DFT results

DFT-r2SCAN predicts that Cu2CdSnTe4 (I-42m) (+1.2% biaxial strain in the (110) plane) has a cell volume per atom of 31 Å³ per atom.
DFT-PBEsol gives MgMn2HfO6 (R3) a cell volume per atom of 11 Å³ per atom.